compound; space group; functional; EBP − E_VBM [eV]
orthorhombic Ra2ZnP2; Ibam; an estimate of the branch point (r2SCAN+rVV10); 0.41